Calculated properties

bare Ru(0001), bis(ethylcyclopentadienyl)ruthenium adsorbed on a full inhibitor layer of N,N-dimethylaniline (bound by PhNMe2 → C8H10N* + ½ H2; 1.9 per nm²), less one molecule per cell,, 1.57 nm² cell
functional: r2SCAN+rVV10
shortest C–Ru distance between the molecule and the surface (C in the molecule, Ru in the surface): 2.76 Å
precursor Ru height relative to the top of the undisturbed layer (highest heavy atom): 1.4 Å
Q_Bader(adsorbate): -0.07 e

Al2O3 (R-3c, rhombohedral), mode I cleavage on (11-20), corundum structure, cleaved between layers 0.54 Å apart, both surfaces O-terminated
functional: r2SCAN
energy per unit area to pull the two half-crystals rigidly apart by 1.4 Å: 4.927 J/m2
energy per unit area to pull the two half-crystals rigidly apart by 1.9 Å: 5.557 J/m2
energy per unit area to pull the two half-crystals rigidly apart by 2.6 Å: 5.908 J/m2
energy per unit area to pull the two half-crystals rigidly apart by 3.6 Å: 6.046 J/m2
decohesion energy for complete rigid separation: 6.073 J/m2